First-principles data

hcp Cd (P63/mmc)
functional: WC
remark: doubtful
density of states within about 0.2 eV of the Fermi level: 0.278 states/eV per atom
mean Fermi velocity: 11.88 10⁵ m/s

trigonal Hf$_3$ZrSb$_2$As$_2$ (P$\bar{3}$m1), P$\bar{3}$m1 ordering, 5% unlike pairs
functional: DFT (r2SCAN)
density of states within about 0.4 eV of the Fermi level: 0.272 states/eV per atom
energy relative to the P3m1 order: 1.488 meV/atom